PbAl2TiO6 (R32)
functional: MACE-MPA-0 (machine-learned potential)
remark: without LO-TO splitting
ω_max(Γ): 769 cm^-1

K2GaBO4 (No. 216), at a pressure of 5 GPa
functional: PET-OMAD-S (machine-learned potential)
remark: without LO-TO splitting
ω_max(Γ): 1073 cm^-1